Simulation summary

monoclinic Ag2CO3, Ni_C center, 1 of 6 replaced by SOGGA11 (remark: doubtful: the moment doesn't fit the electron count, so bands are partly filled on this k-mesh) → computed electronic gap between occupied and empty levels 0.000 eV
LaPd4Zn7Ga [P1, triclinic], mid pair by HSEsol (remark: doubtful: it includes the strain energy of another functional's geometry) → pairwise interaction energy ΔE_int (positive = repulsive) 0.016 eV